Computed values

When amorphous Ta4N5 with one added Hf atom (relaxed from the largest voids, mean over sites) is calculated with r²SCAN (remark: this method missed its lab check; a learned potential made the glass; an estimate, as the glass settled further at some sites; some hops don't start from their lowest state; some hops end in hardly any well; single hops understate the barrier to diffusion), the solution energy at the transition state of the lowest-barrier hop (bulk Hf reference) is 0.61 eV.
When amorphous Ta36Si14N50 with one added Bi atom (relaxed from the largest voids, mean over sites) is calculated with PBEsol on r2SCAN geometries (remark: the same calculation in r2SCAN missed its lab check; a learned potential made the glass; some hops end in hardly any well; the glass settled further at some sites; an estimate, as the glass settled further at some sites; other atoms move most in some hops; single hops understate the barrier to diffusion), the solution energy at the transition state of the lowest-barrier hop (bulk Bi reference) is 3.93 eV.
When an extra Pt atom in amorphous TaN (relaxed from the largest voids, mean over sites) is calculated with RPBE on r2SCAN geometries (remark: the same calculation in r2SCAN missed its lab check; a learned potential made the glass; other atoms move most in some hops; an estimate, as the glass settled further at some sites; single hops understate the barrier to diffusion), the solution energy at the transition state of the lowest-barrier hop (bulk Pt reference) is 2.52 eV.
When an extra Zn atom in amorphous Ta36Si14N50 (relaxed from the largest voids, mean over sites) is calculated with r²SCAN (remark: this method missed its lab check; a learned potential made the glass; other atoms move most in some hops; the glass settled further at some sites; a lower path may be missing; an estimate, as the glass settled further at some sites; single hops understate the barrier to diffusion), the solution energy at the transition state of the lowest-barrier hop (bulk Zn reference) is 2.30 eV.